First-principles data

DFT (r2SCAN) predicts that tetragonal ZnCdO<sub>2</sub> (space group I-42d, no. 122) (at 12 GPa) has a volume per atom of 11.7 Å3/atom.
hybrid DFT (HSE06) gives tetragonal CaTaIr (space group P4/nmm, no. 129) (remark: doubtful: it includes the strain energy of another functional's geometry) a ΔH<sub>f</sub> of -0.50 eV atom⁻¹.
PET-OMat-S (machine-learned potential) gives orthorhombic Ti<sub>3</sub>WN<sub>2</sub> (space group Imm2, no. 44) a lowest Γ-point phonon frequency excluding acoustic modes (imaginary reported as negative) of 153.8 cm^-1.
r2SCAN+rVV10 gives tetragonal AuAlSe<sub>2</sub> (space group P-4m2, no. 115) a lowest Γ-point phonon frequency excluding acoustic modes (imaginary reported as negative) of -103.1 cm^-1.
r2SCAN+D3(BJ) gives cubic Ba<sub>2</sub>AlBiO<sub>6</sub> (space group Fm-3m, no. 225) an electron effective mass of 0.14 m0.
PET-OMAD-S (machine-learned potential) predicts that RbLiMgS2 (space group I-4m2) has a volume per atom of 22.7 Å3/atom.
As measured, TiRh (phase not stated) has a formation enthalpy of -143 kJ/mol (calorimetry at 1400 K, high-temperature mixing calorimetry). DFT (PBEsol) gives B2 TiRh (space group Pm-3m) a ΔH<sub>f</sub> of -0.72 eV atom⁻¹.
DFT (r2SCAN) gives tetragonal Zn<sub>4</sub>Cu (space group I4/mmm, no. 139) (on the lattice of Pt4Cu) a lowest Γ-point phonon frequency excluding acoustic modes (imaginary reported as negative) of 52.65 cm^-1.